Task: estimate the DFT (r2SCAN) result for MgNb2Co3Sb3 (Cc).
Answer: 4d orbital population per Nb atom (occupied states) 4.3, occupied Nb 4d band center relative to the valence band maximum -2.33 eV, 3d orbital population per Co atom (occupied states) 8.1, occupied Co 3d band center relative to the valence band maximum -1.55 eV, 5s orbital population per Sb atom (occupied states) 1.5 and occupied Sb 5s band center relative to the valence band maximum -10.12 eV

Task: estimate the DFT (r2SCAN) result for Yb2Au (Pnma).
Answer: Yb 5d projected DOS at the Fermi level (states/eV per Yb atom) 0.68, Yb 4f projected DOS at the Fermi level (states/eV per Yb atom) 0.57 and Au 5d projected DOS at the Fermi level (states/eV per Au atom) 0.061

Task: estimate the r²SCAN+U+rVV10 shifted to the HSE06 gap result for FeF3·9H2O (R3).
Answer: long-wavelength limit of the optical refractive index n∞ 1.44, high-frequency dielectric constant 2.07, real part of the complex refractive index at 589 nm 1.45, Δn (long-wavelength limit) 0.006, birefringence Δn at 589 nm 0.006 and Abbe number (νd) 46

Task: estimate the DFT (r2SCAN) result for Hf2InC MAX phase (P63/mmc).
Answer: plasma energy ħω_p 4.21 eV, root-mean-square Fermi velocity 7.15 ×10⁵ m/s, ρ·λ 20.3 ×10⁻¹⁶ Ω m², ħω_p,min 2.07 eV, Drude plasma energy (maximum over directions) 4.94 eV and ρ0λ along the best axis 15.1 ×10⁻¹⁶ Ω m²

Q: What does DFT (r2SCAN) give for Sc6BiP2Te3 (C2/m)?
A: The density of states at the Fermi level with spin-orbit coupling is 0.34 per eV per atom.

Task: estimate the DFT (r2SCAN) result for FePd8Au3 (P-1).
Answer: maximum ρλ over the transport axes 13.3 ×10⁻¹⁶ Ω m² and spin polarization of the current 39 %

Q: What does r²SCAN+rVV10 give for the 237Np Mössbauer spectrum of Tl2UNpS6 (P21/c)?
A: The isomeric shift of Np referred to NpAl2 is -5 mm/s.

Q: What does r²SCAN+rVV10 shifted to the HSE06 gap give for C12H11NO2S2 (P-1)?
A: The long-wavelength limit of the optical refractive index n∞ is 1.90, the high-frequency dielectric constant is 3.60, the real part of the complex refractive index at 589 nm is 1.98, the Δn (long-wavelength limit) is 0.577, the birefringence Δn at 589 nm is 0.700 and the Abbe number (νd) is 13.

Q: What does DFT (r2SCAN) give for V5W5Si6 (Cm)?
A: The plasma energy ħω_p is 2.28 eV, the root-mean-square Fermi velocity is 2.11 ×10⁵ m/s, the ρ·λ is 21.6 ×10⁻¹⁶ Ω m², the ħω_p,min is 2.20 eV, the Drude plasma energy (maximum over directions) is 2.37 eV and the ρ0λ along the best axis is 19.0 ×10⁻¹⁶ Ω m².

Q: What does r²SCAN+rVV10 give for InBi4 (C2/m)?
A: The nearest-neighbour Bi–Bi distance is 3.06 Å and the closest In–Bi contact distance is 3.12 Å.

Task: estimate the r²SCAN+U result for Sr2Cr3O8 (P-1).
Answer: conduction-band effective mass 4.00 m0

Q: What does DFT (r2SCAN) give for SrCa2RhO5 (Immm)?
A: The energy separation to the next valence band of the same spin is 0.01 eV.